According to r2SCAN+D3(BJ), Zn5CdSiO8 [Immm] has a calculated smallest direct gap of 1.306 eV. According to HSE06, ilmenite-type ZnTiO3 [R-3] (+1% uniaxial strain along [0001]) has a calculated smallest direct gap of 4.853 eV, a hole mass (harmonic mean over directions) of 1.346 m_e, an energy relative to the unstrained cell of 0.577 meV/atom and a uniaxial stress, positive in tension of 2.234 GPa. In experiments on unstrained ZnTiO3 (R-3), the band gap is 3.1 eV.